Calculated properties

When cubic CsKMnH₆ (110) (space group F-43m, cubic) (d_slab = 6.0 Å) is calculated with PBEsol, the surface energy σ is 0.13 J/m².
We ran vdW-DF-cx on tetragonal MgPbO₂ (100) (space group P4/nmm, tetragonal) (d_slab = 4.8 Å) (remark: doubtful: it includes the strain energy of another functional's geometry) and found that its surface energy σ is 1.38 J/m².
When the (11-20) surface of Al2CS (space group R3m) (10.2 Å film) is calculated with PBEsol, the surface energy σ is 1.16 J/m².
We ran rev-vdW-DF2 on monoclinic HfZr₂N₃ (100) (space group C2/m, monoclinic) (d_slab = 20.6 Å) (remark: doubtful: it includes the strain energy of another functional's geometry) and found that its surface energy σ is 1.80 J/m².
We ran PBE on trigonal ordered Cd₀.₅Zn₀.₅Te (11-20) (space group P3m1, trigonal) (d_slab = 8.8 Å) and found that its surface energy σ is 0.18 J/m².
We ran PBEsol on tetragonal ThPd₂Si₂ (100) (space group I4/mmm, tetragonal) (d_slab = 6.3 Å) and found that its surface energy σ is 1.86 J/m².
When orthorhombic SnHfS₃ (010) (space group Pnma, orthorhombic) (d_slab = 3.7 Å) is calculated with PBEsol (remark: doubtful: it includes the strain energy of another functional's geometry), the surface energy σ is 0.49 J/m².
Experiment gives Pb (fcc, Fm-3m) a mean surface energy of 0.61 J/m² (best value, extrapolated to 0 K). We ran PW91 on hcp lead (0001) (d_slab = 17.5 Å) (remark: doubtful: it includes the strain energy of another functional's geometry) and found that its surface energy σ is 0.24 J/m².
When trigonal CdHgSeTe (11-20) (space group P3m1, trigonal) (d_slab = 6.6 Å) is calculated with PBEsol (remark: doubtful: it includes the strain energy of another functional's geometry), the surface energy σ is 0.27 J/m².
We ran PBE on trigonal Ti₂NbAl₃ (10-10) (space group P-3m1, trigonal) (d_slab = 15.6 Å) (remark: doubtful: it includes the strain energy of another functional's geometry) and found that its surface energy σ is 1.85 J/m².
When cubic NbRu₂Al (110) (space group Fm-3m, cubic) (d_slab = 6.5 Å) is calculated with PBEsol, the surface energy σ is 2.81 J/m².
We ran revPBE+D3(BJ) on monoclinic ordered AlP₀.₄As₀.₆ (010) (space group Cm, monoclinic) (d_slab = 7.9 Å) (remark: doubtful: it includes the strain energy of another functional's geometry) and found that its surface energy σ is 1.13 J/m².
When C49 zirconium disilicide (001) (d_slab = 3.7 Å) is calculated with PBE (remark: doubtful: it includes the strain energy of another functional's geometry), the surface energy σ is 1.64 J/m².
When the (11-20) surface of AgInTe2 (space group R3m) (4.7 Å film) is calculated with WC, the surface energy σ is 0.22 J/m².
We ran PET-OMat-S (machine-learned potential) on the (101) surface of tetragonal TlInSe2 (space group I4/mcm) (7.8 Å film) and found that its surface energy σ is 0.33 J/m².
We ran PBEsol on the (11-20) surface of Ni3Ge2 (space group P-6m2) (7.7 Å film) and found that its surface energy σ is 1.51 J/m².